Computed values

Formula, Symmetry, Method, Result
Ga4CO4, "Cmc2_1, no. 36", r2SCAN, dNN(Ga–O) 1.82 Å; dNN(Ga–C) 1.92 Å
SrRuAs2, "P4/nmm, no. 129", r2SCAN, mean atomic volume 22.3 Å³ per atom
Nb2RuB2, "Immm, no. 71", r2SCAN, heat of formation -0.65 eV/atom
Tl3VCl6, P21/c, r²SCAN+U+rVV10, theoretical direct gap Eg^dir 1.27 eV; theoretical E_gap with SO coupling 1.21 eV
NaLiY2S4, "Imma, no. 74", r2SCAN, electron density-of-states effective mass 0.76 m0; effective density of states in the conduction band at 300 K 1.7e+19 cm⁻³; splitting between the lowest and second-lowest conduction bands 0.00 eV; effective mass of holes 1.3 m0; hole density-of-states effective mass 2.6 m0; NV (300 K) 1.1e+20 cm⁻³
Cu2ZrSeS2, "C2/m, no. 12", r²SCAN shifted to the HSE06 gap, "refractive index at 589 nm for light polarized at 5° to a 3.55; refractive index at 589 nm for light polarized along b 3.65; n (λ = 589 nm, E nearly ⊥ ab) 3.68"
Sc6Sb3TeSe2, "C2/m, no. 12", r2SCAN, ρλ along the worst axis 19.5 ×10⁻¹⁶ Ω m²
C9H14ClN3O3, "P2_1, no. 4", r²SCAN+rVV10 shifted to the HSE06 gap, refractive index at 589 nm for light polarized at 51° to a 1.57; refractive index at 589 nm for light polarized along b 1.77; n(589 nm) at 36° from c 1.85